calcium silicide CaSi4 (Fmmm, no. 69)
functional: MACE-MPA-0 (machine-learned potential)
remark: doubtful
compression modulus: 73 GPa

Ge1 S4 Si1 (I-4, no. 82)
functional: MACE-MPA-0 (machine-learned potential)
compression modulus: 23 GPa

intermetallic AgCuAu2Sn2 (Immm, no. 71)
functional: PET-OMat-S (machine-learned potential)
compression modulus: 83 GPa

ScAlN2 (C2)
functional: PET-OMat-S+D3(BJ) (machine-learned potential)
compression modulus: 230 GPa

Br1 Cl1 Hf2 N2 (R3m, no. 160)
functional: PET-OMat-S+D3(BJ) (machine-learned potential)
compression modulus: 48 GPa

Al1 As1 Ga2 P2 (P3m1, no. 156)
functional: SevenNet-0 (machine-learned potential)
compression modulus: 74 GPa

Ge1 Mg1 O3 (Cm, no. 8)
functional: MACE-MPA-0+D3(BJ) (machine-learned potential)
compression modulus: 120 GPa
measured: Ge1 Mg1 O3 (ilmenite, R-3): bulk modulus = 195 GPa (powder, isothermal, diamond anvil cell XRD)

Ge1 Sb2 Se2 Te2 (R3m, no. 160)
functional: DFT-LDA
compression modulus: 46 GPa

Ge7C (P-43m)
functional: PET-OMat-S (machine-learned potential)
compression modulus: 70 GPa

hafnium titanium vanadium nitride Hf2Ti2VN5 (Imm2, no. 44)
functional: SevenNet-l3i5 (machine-learned potential)
compression modulus: 262 GPa

S1 Se3 (Im-3m, no. 229)
functional: AM05
compression modulus: 82 GPa

intermetallic Fe2CoRh (Fm-3m, no. 225)
functional: PET-OMat-S (machine-learned potential)
compression modulus: 172 GPa

hafnium titanium nitride Hf5TiN6 (P-3m1, no. 164)
functional: r²SCAN
compression modulus: 278 GPa

Fe1 Li1 S1 Se1 (P3m1, no. 156)
functional: PET-OMat-S (machine-learned potential)
compression modulus: 28 GPa

Lu3ScOs8 (P3m1)
functional: PET-OMat-S (machine-learned potential)
compression modulus: 220 GPa

ferroelectric LiTaO3 (R3c, no. 161)
functional: CHGNet 0.3.0 (machine-learned potential)
compression modulus: 106 GPa
measured: bulk modulus = 124.6 GPa (single crystal, 298 K, constant E, Reuss value from measured single-crystal elastic constants)

Ag
functional: EAM (force field)
compression modulus: 104 GPa
measured: bulk modulus = 105 GPa (adiabatic)

WMo2Si6 (C222)
functional: GGA-PBEsol
compression modulus: 222 GPa

Mg3Zn2O5 (C2/m)
functional: SevenNet-0 (machine-learned potential)
compression modulus: 156 GPa

As1 O5 Sb1 (C2/c, no. 15)
functional: SevenNet-l3i5 (machine-learned potential)
compression modulus: 75 GPa

niobium hafnium vanadium oxide NbHf2VO8 (C222, no. 21)
functional: MACE-MPA-0 (machine-learned potential)
compression modulus: 147 GPa

zinc bismuth oxide ZnBi2O6 (Pmn21, no. 31)
functional: GGA-PBEsol
compression modulus: 89 GPa

In2Al2SeS5 (C2)
functional: PET-MAD-S 1.6 (machine-learned potential)
compression modulus: 88 GPa

C3 Ge1 Sn4 (P-43m, no. 215)
functional: PW91
compression modulus: 91 GPa